Relaxed structures from a DFT study of an O vacancy holding one H in amorphous In-Ga-Sn oxide (In:Ga:Sn = 1:1:1)

They can include metastable forms and reference structures, such as a clean host or a free molecule. Learned potentials proposed many of the starting structures, and made any amorphous part.

A periodic cell (Ga19HIn19O94Sn19, charge +1), relaxed in r2SCAN:
152
Lattice="12.5492 0 0 0 12.5492 0 0 0 12.5492" pbc="T T T"
Ga 10.364 6.592 0.086
O 7.731 9.401 0.072
In 9.38 0.046 0.315
Sn 4.033 5.463 0.44
O 3.517 3.574 0.539
O 12.522 9.629 0.476
O 2.702 10.752 0.453
O 12.206 6.556 0.569
In 6.228 10.747 0.575
O 11.574 0.135 0.659
O 2.212 1.227 0.831
O 9.233 2.042 0.915
O 6.123 2.246 0.906
In 0.051 1.881 0.967
O 4.779 12.52 1.025
Sn 3.576 8.884 1.157
Ga 7.025 3.809 1.302
O 0.849 3.919 1.263
Sn 9.242 8.91 1.355
Ga 11.762 11.012 1.412
O 7.591 12.159 1.419
O 9.053 6.871 1.466
Ga 2.988 12.232 1.497
O 3.775 6.971 1.624
O 9.935 10.791 1.593
Ga 0.272 7.967 1.655
O 5.613 4.962 1.764
O 5.055 9.804 2.106
O 1.83 8.878 2.343
Sn 6.051 0.936 2.417
In 2.764 2.918 2.392
O 11.236 2.909 2.376
O 8.458 4.21 2.402
O 11.153 8.432 2.536
Sn 12.121 4.689 2.672
Ga 9.433 2.355 2.793
Ga 8.807 5.873 3.031
O 8.11 9.49 2.959
O 0.519 6.493 3.094
O 0.012 11.191 3.064
Ga 8.361 11.54 3.12
O 9.689 0.411 3.188
O 4.306 1.625 3.215
O 3.019 11.551 3.206
O 7.503 2.009 3.278
O 1.488 1.554 3.361
Ga 5.031 5.244 3.502
O 3.289 4.589 3.598
O 10.583 5.687 3.577
O 6.528 11.953 3.68
Sn 1.618 10.158 3.917
In 5.093 10.571 4.111
O 0.469 3.998 4.311
O 5.249 6.839 4.324
Sn 11.513 7.393 4.286
In 11.221 12.17 4.315
O 8.046 6.86 4.412
O 6.318 4.414 4.552
In 3.094 0.625 4.674
O 9.473 2.936 4.726
O 3.417 9.493 4.819
O 9.058 10.911 4.814
Ga 0.768 2.303 4.88
In 1.871 5.386 4.929
O 0.345 8.847 4.861
Sn 8.286 8.878 4.893
Sn 7.455 2.85 5.111
O 11.838 1.368 5.303
O 6.273 9.188 5.367
O 1.471 11.508 5.433
O 10.123 8.097 5.591
O 0 6.311 5.731
Sn 4.416 7.922 5.713
O 6.084 1.721 5.841
O 2.251 2.056 5.941
O 2.584 7.09 5.852
O 4.407 12.015 5.855
In 6.882 5.886 5.983
Ga 10.523 2.338 6.137
Ga 1.02 7.927 6.347
O 11.2 11.396 6.254
O 7.842 4.066 6.669
O 9.308 1.084 6.829
Sn 9.159 11.491 6.773
O 1.543 4.538 6.943
O 5.085 6.428 6.991
O 8.455 9.439 6.957
Ga 0.354 11.249 6.953
O 7.144 11.689 6.991
In 3.236 10.77 7.138
Sn 5.68 0.494 7.293
O 1.452 9.534 7.315
O 11.52 3.297 7.425
O 4.456 9.081 7.359
Sn 12.399 5.393 7.662
O 7.971 6.719 7.698
In 6.398 9.835 7.681
In 2.617 2.961 7.805
O 12.31 7.583 7.795
Sn 9.749 7.836 7.776
O 10.444 5.831 7.863
O 1.728 12.172 7.89
O 4.393 1.849 8.126
In 8.754 4.73 8.36
Ga 3.934 6.112 8.367
O 4.877 11.484 8.444
O 2.136 6.599 8.639
O 11.974 10.517 8.595
O 4.024 4.319 8.797
Ga 0.378 8.978 8.763
O 9.331 11.616 8.781
In 9.015 1.277 8.915
O 6.882 1.392 8.851
Ga 5.453 3.096 9.09
O 11.178 0.94 9.284
O 1.321 2.038 9.3
O 6.858 4.368 9.348
H 7.49 6.967 9.4
Sn 11.922 2.791 9.463
O 9.756 3.248 9.579
O 0.073 4.686 9.601
O 6.712 9.354 9.73
Sn 1.852 0.12 9.794
O 4.266 7.436 9.763
Sn 11.048 11.631 9.932
O 2.558 10.58 10.06
O 7.4 6.953 10.395
O 0.701 8.469 10.432
Sn 2.37 7.202 10.507
In 4.569 11.073 10.483
In 8.664 9.312 10.717
O 3.483 0.428 10.835
Ga 6.766 1.07 10.758
Ga 5.724 8.02 10.759
O 5.546 2.473 10.86
O 0.361 11.778 10.895
Ga 6.789 5.216 10.97
O 8.593 1.203 11.055
O 6.261 11.954 11.291
O 9.869 11.038 11.368
O 11.977 2.759 11.56
Sn 1.363 10.051 11.646
O 2.293 5.592 11.677
O 5.38 6.14 11.701
In 9.539 3.21 11.787
O 10.59 5.019 11.823
In 0.254 4.814 11.86
O 4.953 9.346 11.898
O 10.037 8.284 12.039
O 7.75 4.321 12.194
O 2.407 8.336 12.162
In 4.22 1.769 12.306

A periodic cell (Ga19HIn19O94Sn19, charge +1), relaxed in HSE06:
152
Lattice="12.5492 0 0 0 12.5492 0 0 0 12.5492" pbc="T T T"
Ga 10.38 6.622 0.069
O 7.733 9.429 0.091
In 9.393 0.054 0.325
Sn 4.017 5.464 0.45
O 12.231 6.641 0.456
O 12.542 9.657 0.461
O 2.699 10.76 0.456
O 3.497 3.581 0.571
In 6.224 10.763 0.572
O 11.583 0.15 0.667
O 2.197 1.239 0.862
In 0.032 1.908 0.937
O 9.264 2.049 0.91
O 6.109 2.267 0.924
O 4.767 0 1.023
Sn 3.562 8.895 1.161
Ga 7.007 3.832 1.311
O 0.797 3.933 1.268
Sn 9.25 8.924 1.352
Ga 11.778 11.025 1.41
O 7.594 12.166 1.413
O 9.079 6.894 1.467
Ga 2.982 12.239 1.502
O 3.771 6.987 1.603
Ga 0.264 7.969 1.634
O 9.955 10.79 1.559
O 5.586 4.968 1.777
O 5.042 9.819 2.08
O 1.819 8.883 2.331
Sn 6.047 0.945 2.411
In 2.774 2.904 2.418
O 11.237 2.882 2.411
O 8.428 4.222 2.423
O 11.157 8.429 2.522
Sn 12.11 4.648 2.723
Ga 9.427 2.337 2.798
Ga 8.809 5.887 3.023
O 0.476 6.473 3.046
O 8.143 9.505 2.961
O 0.003 11.182 3.079
Ga 8.344 11.547 3.128
O 9.686 0.39 3.186
O 4.322 1.624 3.232
O 3.009 11.554 3.209
O 7.502 1.999 3.283
O 1.534 1.553 3.411
Ga 5.017 5.237 3.516
O 3.278 4.58 3.62
O 10.578 5.68 3.578
O 6.503 11.945 3.648
Sn 1.62 10.153 3.914
In 5.09 10.559 4.099
O 0.485 3.976 4.336
O 5.241 6.827 4.336
Sn 11.519 7.387 4.266
In 11.211 12.161 4.318
O 8.035 6.867 4.405
O 6.291 4.403 4.572
In 3.116 0.625 4.685
O 9.456 2.898 4.74
O 0.362 8.822 4.845
O 3.427 9.467 4.77
O 9.035 10.923 4.827
Ga 0.781 2.28 4.915
Sn 8.286 8.881 4.885
In 1.877 5.359 4.965
Sn 7.445 2.856 5.105
O 11.834 1.358 5.293
O 6.274 9.189 5.332
O 1.489 11.468 5.447
O 10.122 8.095 5.557
O 0.003 6.299 5.704
Sn 4.416 7.925 5.703
O 2.595 7.075 5.848
O 6.133 1.689 5.858
O 4.404 12.011 5.868
O 2.259 2.033 5.977
In 6.88 5.888 5.975
Ga 10.518 2.309 6.144
O 11.197 11.386 6.25
Ga 1.03 7.908 6.335
O 7.837 4.073 6.653
Sn 9.156 11.48 6.777
O 9.328 1.058 6.86
O 8.438 9.43 6.931
Ga 0.351 11.21 6.948
O 1.527 4.528 6.958
O 5.102 6.459 6.992
O 7.146 11.685 7.02
In 3.228 10.782 7.151
Sn 5.686 0.487 7.306
O 4.467 9.112 7.321
O 1.448 9.515 7.315
O 11.511 3.274 7.43
Sn 12.376 5.372 7.646
O 7.973 6.698 7.693
In 6.402 9.837 7.671
In 2.627 2.963 7.817
O 10.435 5.81 7.82
O 12.371 7.521 7.793
Sn 9.729 7.819 7.76
O 1.706 12.146 7.904
O 4.41 1.852 8.118
In 8.749 4.719 8.341
Ga 3.972 6.117 8.376
O 4.87 11.49 8.457
O 11.967 10.484 8.595
O 2.19 6.582 8.668
O 4.05 4.315 8.769
Ga 0.367 8.942 8.753
O 9.351 11.605 8.772
In 9.018 1.265 8.934
O 6.889 1.379 8.862
Ga 5.462 3.088 9.094
O 11.167 0.946 9.326
O 1.308 2.032 9.279
O 6.872 4.348 9.361
H 7.484 6.967 9.431
Sn 11.916 2.795 9.465
O 9.75 3.249 9.584
O 0.043 4.688 9.588
O 6.783 9.346 9.7
Sn 1.834 0.127 9.79
O 4.298 7.451 9.766
Sn 11.06 11.624 9.912
O 2.563 10.62 10.075
O 7.367 6.946 10.415
O 0.755 8.479 10.417
Sn 2.405 7.202 10.513
In 4.546 11.128 10.498
Ga 5.744 8.062 10.738
In 8.655 9.376 10.747
O 3.444 0.466 10.843
Ga 6.765 1.074 10.764
O 5.532 2.459 10.863
O 0.358 11.77 10.874
Ga 6.764 5.209 10.973
O 8.585 1.21 11.065
O 9.869 11.069 11.344
O 6.246 11.966 11.296
O 12.002 2.782 11.548
Sn 1.378 10.057 11.636
O 2.289 5.609 11.689
O 5.338 6.093 11.689
In 9.513 3.226 11.784
In 0.244 4.839 11.864
O 10.587 5.011 11.879
O 4.98 9.385 11.864
O 10.002 8.301 12.019
O 2.455 8.368 12.133
O 7.732 4.323 12.2
In 4.204 1.79 12.317

A periodic cell (Ga19In19O95Sn19), relaxed in r2SCAN:
152
Lattice="12.5492 0 0 0 12.5492 0 0 0 12.5492" pbc="T T T"
In 9.391 12.414 0.179
In 0.422 4.843 0.287
O 0.089 6.911 0.326
Sn 4.022 5.151 0.399
In 6.366 10.523 0.415
O 2.694 10.679 0.364
O 12.521 9.647 0.485
O 3.367 3.302 0.71
O 11.431 0.082 0.851
Sn 3.537 8.843 0.857
O 4.818 12.491 0.895
O 9.325 1.899 1.046
O 6.17 2.226 0.999
O 2.07 1.038 1.144
O 3.966 6.958 1.086
In 0.101 1.659 1.223
O 11.028 4.617 1.331
Sn 9.29 8.582 1.258
Ga 6.955 3.83 1.379
O 7.651 11.982 1.362
Ga 3.072 12.124 1.427
O 9.919 10.49 1.547
Ga 11.691 10.945 1.457
O 8.941 6.701 1.584
Ga 0.284 8.146 1.649
O 0.876 3.601 1.946
O 5.469 4.858 1.896
O 5.012 9.736 1.89
Sn 6.074 0.737 2.334
O 1.904 8.771 2.301
In 2.769 2.643 2.584
O 11.229 8.181 2.601
O 8.03 9.271 2.819
Ga 9.459 1.8 2.927
O 8.069 4.103 2.866
O 11.334 2.183 2.994
Ga 8.836 5.747 3.065
O 0.07 11.161 3.056
Ga 8.346 11.176 3.101
Sn 11.858 4.189 3.165
O 3.056 11.493 3.182
O 7.565 1.69 3.28
O 4.41 1.448 3.355
O 0.334 6.013 3.448
O 9.65 12.531 3.418
O 3.067 4.49 3.618
Ga 4.802 5.064 3.603
O 6.527 11.753 3.594
O 1.433 1.447 3.776
Sn 1.644 10.129 3.907
In 4.987 10.478 3.918
O 10.374 5.313 4.238
O 7.819 6.623 4.3
In 11.48 12.376 4.325
O 5.131 6.661 4.401
Sn 11.578 7.255 4.402
Sn 7.996 8.546 4.724
O 3.377 9.404 4.692
In 3.081 0.495 4.816
Sn 7.416 3.007 4.759
O 5.779 4.093 4.85
O 0.403 8.762 4.794
O 9.456 2.688 4.893
O 8.73 10.421 4.94
O 0.101 3.837 5.047
In 1.782 5.239 5.122
O 6.059 9.126 5.212
Ga 0.747 2.16 5.354
O 10.028 7.984 5.454
O 1.585 11.399 5.576
O 2.584 7.093 5.716
Sn 4.355 7.935 5.706
In 6.6 5.877 5.913
O 4.503 11.963 5.903
O 12.11 0.932 5.995
Ga 9.918 4.239 5.98
O 11.23 11.067 5.979
O 7.121 1.463 6.057
O 2.361 1.965 6.171
O 8.034 4.422 6.242
O 0.13 6.524 6.191
Ga 1.213 8.087 6.329
O 7.665 7.799 6.723
Sn 9.352 10.939 6.761
O 2.701 4.686 6.917
Ga 0.175 11.918 6.935
O 7.295 11.283 7.096
Sn 5.862 0.265 7.234
O 5.074 6.561 7.156
O 10.372 5.666 7.273
O 4.275 9.112 7.346
In 8.746 1.648 7.351
In 3.081 10.831 7.409
Sn 9.587 7.611 7.477
O 9.974 3.193 7.627
O 1.321 9.396 7.564
In 6.324 9.527 7.629
O 4.797 1.881 7.868
In 2.881 2.872 7.934
O 1.735 12.41 7.966
O 9.691 12.492 7.976
Ga 3.71 5.753 8.135
O 9.376 9.504 8.096
Sn 12.41 6.006 8.189
O 11.536 7.859 8.172
O 0.075 4.086 8.36
O 4.922 11.456 8.483
O 7.178 1.145 8.643
O 1.837 6.592 8.566
O 11.908 11.152 8.577
Ga 12.378 9.415 8.667
In 9.171 4.674 8.922
O 4.253 4.168 8.994
Ga 5.707 2.974 9.121
O 9.026 6.786 9.258
O 7.176 4.221 9.414
O 11.846 1.146 9.465
O 1.657 2.317 9.632
O 6.604 8.893 9.557
Sn 10.591 12.235 9.813
Sn 1.719 0.31 9.929
Sn 12.211 2.996 9.938
O 3.981 6.906 9.904
O 2.535 10.745 9.956
Ga 7.248 0.703 10.449
O 12.501 6.212 10.356
O 0.11 8.932 10.416
O 10.397 3.917 10.453
Ga 5.365 7.923 10.546
In 4.516 11.276 10.532
Sn 2.05 6.852 10.551
O 5.97 2.019 10.696
In 8.294 8.181 10.697
O 9.043 0.918 10.837
O 3.484 0.557 10.916
Ga 6.791 4.982 11.091
O 6.699 6.799 11.193
O 10.084 11.022 11.22
O 6.465 11.733 11.16
O 0.478 12.013 11.214
Ga 11.72 7.593 11.385
Sn 1.277 10.209 11.516
O 5.192 4.352 11.633
O 4.848 9.344 11.71
O 2.245 5.339 11.844
O 2.241 8.386 11.807
O 10.057 7.982 11.883
O 12.347 2.981 11.975
In 4.526 1.946 12.164
O 7.936 4.349 12.426
In 9.879 3.534 12.464
O 7.836 9.158 12.511
